Computed values

delta′-strontium metasilicate (001) surface
functional: r2SCAN
ionization energy: 6.19 eV

CsC2As (Cmcm)
functional: r2SCAN
modulus of elasticity in shear: 27 GPa
Young's modulus: 66 GPa

Cd₃NaO₄ (Cmmm, No. 65)
functional: r2SCAN
calculated bandgap energy: 0.00 eV

BiMg2O2(AsO4) (Pnma)
functional: r2SCAN
modulus of elasticity in shear: 46 GPa
Young's modulus: 119 GPa